Simulation summary

## Cmcm InBr(010) deposited on Pa-3 MgSe2(100)
r²SCAN+rVV10 with HSE06 band edges results
valence-band edge of InBr above that of MgSe2: 1.16 eV
conduction-band edge of InBr above that of MgSe2: -0.20 eV

## P-31m Ta2N(10-10) on top of Ia-3 Lu2O3(100)
r²SCAN+rVV10 results
minimum interfacial distance: 1.93 Å
interface dipole (ID): 2.45 eV

## P-6m2 TaN(10-10)/I-42d CuInTe2(001) contact
r²SCAN+rVV10 with HSE06 band edges results
remark: this method failed a lab check: a barrier's change between two metals on one substrate
ΦBn: 0.73 eV
ΦBp: 0.10 eV

## Cmm2 V2MoO8(010) on R-3m RbTmS2(10-14)
r²SCAN+rVV10 with HSE06 band edges results
remark: 4f levels left out
valence-band edge of V2MoO8 above that of RbTmS2: -1.56 eV
conduction-band edge of V2MoO8 above that of RbTmS2: -2.80 eV

## largely disordered Tl on amorphous HfO2 with 7 O/nm² between them
r²SCAN results
remark: a learned potential made the glass; this method failed its lab check
Φm,eff: 5.377 eV

## R-3m Ba3As2O8(01-12) on I4mm BaSrTi2O6(100) [perovskite (110)]
r²SCAN+rVV10 with HSE06 band edges results
valence-band edge of Ba3As2O8 above that of BaSrTi2O6: 0.10 eV
conduction-band edge of Ba3As2O8 above that of BaSrTi2O6: 3.07 eV

## P3121 GeO2(10-10) on top of I41/amd Mo2N(101)
r²SCAN+rVV10 results
remark: an idealized interface; this method failed its lab check
frozen-ion inverse interfacial capacitance: -4.7 m²/F
excess equivalent oxide thickness Δteq at fixed ionic positions: -1.6 Å

## C2/m CuAl(11-2) on top of P-62m TaN(10-10)
r²SCAN+rVV10 results
ideal work of separation (W_sep): 3.39 J m-2
minimum interfacial distance: 1.90 Å
ΔΦ (CuAl relative to TaN): 0.57 eV